With HSE06, we obtain for oxygen vacancy, low-density amorphous InGaZnO4, 5.24 g/cc (168-atom sample no. 8) (remark: a learned potential made the glass; not checked against measurements; the RPA puts such levels lower in energy; corrected for the glass's own relaxation) a transition level below conduction band (+2/0, between each charge's most stable site) of -0.03 eV.